Computed values

crystal  space group  case  method  remark  result  observed
hexagonal GaP  -  Zn on the Ga site (ZnGa), 1 of 18 replaced  PET-OMat-S (machine-learned potential)  -  substitution energy E_sub 0.5 eV  -
Au3Co2Hf3  No. 189  -  PET-OMat-S (machine-learned potential)  without LO-TO splitting  highest-frequency Γ mode without LO–TO splitting 205 cm^-1  -
Y4SnSbS2  P2/m  -  r²SCAN  -  average bond length from S to its 6 closest atoms 2.886 angstrom  -
Cu4Pd2Ca2P5  No. 139  -  rev-vdW-DF2  -  DOS within ~0.4 eV of E_F 0.299 states/eV per atom  -
monoclinic IrBaO3  No. 12  Cl on the O site (ClO) (site 1 of 6), 1 of 18 replaced  SevenNet-l3i5 (machine-learned potential)  -  substitution energy E_sub 1.8 eV  -
Sc3AsTe3  P21/m  (010) surface, 9.9 Å film  HSE06  doubtful: this k-mesh is coarse for a metal  ionization potential 5.5 eV  -
Zr3S5Te  No. 146  -  r2SCAN+D3(BJ)  -  volume per atom 25 Å³/atom  -
Ti4Ru5Sn  P4/mmm  -  r²SCAN  -  E_f -0.7 eV atom⁻¹  -
HgSn3Pb2S6  No. 1  neutral Hg on the Pb site (HgPb) (site 2 of 2), pure-element reservoirs, 36-atom supercell  vdW-DF-cx  doubtful: it includes the strain energy of another functional's geometry  defect formation enthalpy ΔH_f 0.9 eV  -
RuY3Mg7  No. 194  Ir on the Ru site (IrRu), 1 of 4 replaced  r²SCAN  -  unit-cell parameter a 10.22 angstrom; lattice constant c 6.044 angstrom; mean distance between the dopant and its 8 nearest neighbours 2.824 angstrom; change in average atomic volume 0.135 %  -
(10-10)-oriented Co7Ti5 surface  No. 164  film 4.1 angstroms in thickness  r²SCAN  doubtful  total magnetic moment per atom 0.4 μB per atom  -
ScGaAl2O6  P-3m1  Cl substituting for O (next to 1 Al and 3 Ga), 16.7% Cl  PBE0  doubtful  calculated width of the largest electronic gap close to E_F 1.010 eV; total magnetic moment per cell 0.440 μ_B; maximum atom-resolved spin moment 0.202 μ_B  -
Ni5PdCo  No. 107  neutral Pd on the Ni site (PdNi) (site 5 of 5), calculated in a cell of 35 atoms  r²SCAN  -  DOS within ~0.4 eV of E_F 1.118 states/eV per atom; spin polarization near the Fermi level -72.46 %; total magnetic moment per cell 28.88 μ_B; maximum atom-resolved spin moment 1.968 μ_B  -
VHf3NbC5  -  (010) film, about 9 Å thick (on the ordered crystal's own axes), with Ti for the outermost Nb  r²SCAN  -  work function Φ 3.9 eV  -
In3As2Sb  No. 164  neutral Cu interstitial (Cu_i), pure-element reservoirs, 24-atom supercell  HSE06  doubtful: it includes the strain energy of another functional's geometry  defect formation enthalpy ΔH_f 0.0 eV  -
(100)-oriented Al3Mn surface  No. 136  film 15.5 angstroms in thickness  HSE06  doubtful: it includes the strain energy of another functional's geometry  specific surface energy 1.1 J/m2  -
(10-10)-oriented Al3TiZr2 surface  No. 194  film 14.0 angstroms in thickness  PBEsol  -  DOS within ~0.2 eV of E_F 1.048 states/eV per atom  -
W2MoCrN4  P-6m2  neutral C interstitial, 32-atom cell  r2SCAN+SOC  -  DOS within ~0.4 eV of E_F 0.493 states/eV per atom  -
In2Ba6O  No. 14  neutral Ba vacancy (VBa) (site 2 of 3), calculated in a cell of 36 atoms  HSE06  -  DOS within ~0.4 eV of E_F 0.848 states/eV per atom  -
V3Ti5C2N2  No. 8  -  r²SCAN  -  closest atom–atom distance 2.001 angstrom  -
Al3In5P3As5  No. 6  Sb on the As site (SbAs) (site 5 of 5), 1 of 10 replaced  HSE06  doubtful: it includes the strain energy of another functional's geometry  substitution energy E_sub 0.7 eV  -
(010)-oriented NiLaO3 surface  No. 15  film 10.9 angstroms in thickness  PBEsol  -  specific surface energy 1.2 J/m2  -
ZrTiSi  P4/nmm  (100) surface, 9.4 Å film  LDA  doubtful: it includes the strain energy of another functional's geometry  specific surface energy 2.5 J/m2  -
(001)-oriented Pd8Ir surface  No. 139  film 7.7 angstroms in thickness  r²SCAN  -  specific surface energy 1.8 J/m2  -
Ca2PbBr6  P-31m  (10-10) surface, 18.9 Å film  PBEsol  -  calculated E_g^dir 3.564 eV  -
AgYCaS3  No. 11  -  r²SCAN  -  volume per atom 22 Å³/atom  -
(110)-oriented Mo3Ti5 surface  No. 123  film 4.5 angstroms in thickness  HSE06  doubtful: it includes the strain energy of another functional's geometry  specific surface energy 2.2 J/m2  -
Au3AgZn4  R-3m  -  MACE-MPA-0 (machine-learned potential)  -  C44 14.84 GPa; ν_VRH 0.427; polycrystalline longitudinal sound velocity 3.240 km/s; transverse sound velocity v_t of the polycrystalline aggregate 1.154 km/s; elastic-constant Debye temperature T_D 154.5 K  -
InCuTe2  No. 31  -  BEEF-vdW  -  calculated energy gap 0.0 eV  InCuTe2 (I-42d): band gap 0.96 eV
Al2Rh3Fe  No. 123  -  PBEsol  -  lowest zone-center optical phonon frequency (negative if imaginary) 118.4 cm^-1  -
IrFeB  -  film, in (100) orientation,, around 8 Å in thickness, indices relative to the ordered structure's axes, outermost Fe exchanged for Mn  PBEsol  -  work function Φ 4.8 eV  -
Ga2SbS4  No. 87  Ge on the Sb site (GeSb), 1 of 4 replaced  LAK  doubtful: the average over energy may be far from the value at the Fermi level itself, and can even change the other way  DOS within ~0.4 eV of E_F 0.322 states/eV per atom  -